First-principles data

CrGeO4 (I41md) was studied in HSE06, where its theoretical smallest valence-to-conduction band separation at the same k-point equals 1.25 eV, its ρ_calc equals 5.63 g cm⁻³ and its energy relative to the most stable decomposition products equals 51 meV/atom. Within the study of a defect (r²SCAN, against HSE06's band edges), Rh on Ga's site in wurtzite GaN (P63mc) is found to have a defect formation energy at mid-gap under the most favorable growth conditions of 5.78 eV.